Calculated properties

formula	space group	system	theory	remark	result
C2PbSnV4	P-6m2	-	AM05	doubtful: the average over energy may be far from the value at the Fermi level itself, and can even change the other way	near-Fermi-level density of states (DOS, window half-width ≈ 0.2 eV) 0.678 states/eV per atom
BaPd2Sb2Sc	P-3m1	-	LAK	-	near-Fermi-level density of states (DOS, window half-width ≈ 0.2 eV) 0.377 states/eV per atom
HfCoAl5	P4/mmm	-	HSE06	-	near-Fermi-level density of states (DOS, window half-width ≈ 0.2 eV) 0.228 states/eV per atom
BaFe2Si	P6_3/mmc	-	HSE06	doubtful: the cell isn't fully relaxed	near-Fermi-level density of states (DOS, window half-width ≈ 0.2 eV) 0.583 states/eV per atom; degree of spin polarisation around EF -64.27 %; largest single-site spin moment (m_max) 2.949 μ_B
Au2BiSe	R-3m	-	r2SCAN	-	near-Fermi-level density of states (DOS, window half-width ≈ 0.2 eV) 0.416 states/eV per atom; mean magnitude of the group velocity on the Fermi surface 7.923 10⁵ m/s
ordered NiGe0.5Si0.5	P4/nmm	-	mBEEF	-	near-Fermi-level density of states (DOS, window half-width ≈ 0.2 eV) 0.282 states/eV per atom
GeNbTa	P4/nmm	-	r2SCAN	-	near-Fermi-level density of states (DOS, window half-width ≈ 0.2 eV) 0.485 states/eV per atom
FeMn3Pd4	P2/m	under biaxial strain of +1% in the (001) plane	vdW-DF2	-	near-Fermi-level density of states (DOS, window half-width ≈ 0.2 eV) 0.664 states/eV per atom; degree of spin polarisation around EF -53.89 %; largest single-site spin moment (m_max) 3.750 μ_B